the (100) TaNaO3 surface [No. 63] (3.6 Å film) was studied in PBE, where its average nearest-neighbor distance ⟨dNN⟩ equals 1.988 Å, its extent of the slab's atomic coordinates along the surface normal equals 2.466 Å and its minimum distance between any two atoms equals 1.877 Å.
the (100) CuCo surface [No. 12] (4.0 Å film) was studied in PBEsol, where its average nearest-neighbor distance ⟨dNN⟩ equals 2.374 Å, its extent of the slab's atomic coordinates along the surface normal equals 2.119 Å and its minimum distance between any two atoms equals 2.290 Å.
Within PBE, the (11-20) Al3PAsSb surface [No. 156] (6.2 Å film) is found to have an average nearest-neighbor distance ⟨dNN⟩ of 2.452 Å, an extent of the slab's atomic coordinates along the surface normal of 5.008 Å and a minimum distance between any two atoms of 2.343 Å.
the (001) Co3Fe2 surface [No. 12] (7.9 Å film) was studied in PBEsol, where its average nearest-neighbor distance ⟨dNN⟩ equals 2.364 Å, its extent of the slab's atomic coordinates along the surface normal equals 6.715 Å and its minimum distance between any two atoms equals 2.306 Å.
Within PBEsol, the (11-20) CSi3 surface [No. 156] (8.4 Å film) is found to have an average nearest-neighbor distance ⟨dNN⟩ of 1.992 Å, an extent of the slab's atomic coordinates along the surface normal of 8.039 Å and a minimum distance between any two atoms of 1.819 Å.
Within PBEsol, the (110) Au2MnBa surface [No. 123] (4.9 Å film) is found to have an average nearest-neighbor distance ⟨dNN⟩ of 2.807 Å, an extent of the slab's atomic coordinates along the surface normal of 3.248 Å and a minimum distance between any two atoms of 2.616 Å.
Within r2SCAN, the (100) surface of MoRuNi [C2/m] (9.3 Å film) is found to have an average nearest-neighbor distance ⟨dNN⟩ of 2.472 Å, an extent of the slab's atomic coordinates along the surface normal of 8.316 Å and a minimum distance between any two atoms of 2.428 Å.
the (010) orthorhombic PtSi surface [No. 62] (9.0 Å film) was studied in PBEsol, where its average nearest-neighbor distance ⟨dNN⟩ equals 2.378 Å, its extent of the slab's atomic coordinates along the surface normal equals 7.173 Å and its minimum distance between any two atoms equals 2.337 Å.